| Formula | Case | Theory | Remark | Result |
|---|---|---|---|---|
| amorphous indium zinc oxide with an atomic In:Zn ratio of 1:3 | Zn atom (bonded to 4 O and 1 H; to 4 O without the defect; 1.68 Å from the defect) at interstitial H (charge -1; as H on metal; nearest metals Zn at 1.6 Å, Zn at 1.7 Å, Zn at 2.8 Å, Zn at 3.1 Å and Zn at 3.2 Å) | HSE06 on r2SCAN geometries | such values missed their lab check; a learned potential made the glass; usually not the lowest form at this charge; includes a lasting rearrangement of the glass | quadrupole coupling C_Q of ⁶⁷Zn 18.2 MHz |
| the reaction CCCHCHO* → CCCHCO* + H* on Rh(100) | - | RPBE//rev-vdW-DF2 | - | activation barrier from the adsorbed reactant 0.67 eV |